Calculated properties

r²SCAN+SOC gives Au₅Al₃ [No. 123] (remark: doubtful: it includes the strain energy of another functional's geometry) an E_form of -0.3 eV/atom.
MACE-MPA-0 (machine-learned potential) gives Li₂FeBr₅ [No. 8] an arithmetic mean of the Voigt and Reuss shear moduli of 6.08 GPa, a Young's modulus E in the Hill approximation of 14.45 GPa, a maximum phonon frequency at Γ (simulation cell) of 325.9 cm^-1, a ν_VRH of 0.189, a polycrystalline longitudinal elastic wave velocity vl of 2.206 km s⁻¹ and a transverse acoustic velocity vT in polycrystalline form of 1.366 km s⁻¹.